We ran r2SCAN+rVV10 on WCrF₆ (R3̄) and found that its magnetic moment is 0.8 μB/atom.